Simulation summary

DFT-r2SCAN predicts that AgIn12Bi3 [P4/mmm] has a plasma frequency of 6.12 eV, a rms Fermi velocity of 9.46 ×10⁵ m/s, a resistivity times mean free path of 13.3 ×10⁻¹⁶ Ω m², a lowest plasma frequency of 4.10 eV, a highest plasma frequency of 6.91 eV and a resistivity times mean free path along best axis of 10.7 ×10⁻¹⁶ Ω m².
DFT-r2SCAN predicts that Y2PdGa [Amm2] has a unscreened plasma energy of free electrons of 3.03 eV, a least unscreened plasma energy over polarisations of 2.12 eV, a lowest plasmon of 13.03 eV, a plasmonic quality −ε1/ε2 at 633 nm of 0.17, a sunlight absorbed by an opaque piece of 42 % and a daylight through a 10 nm film of 33 %.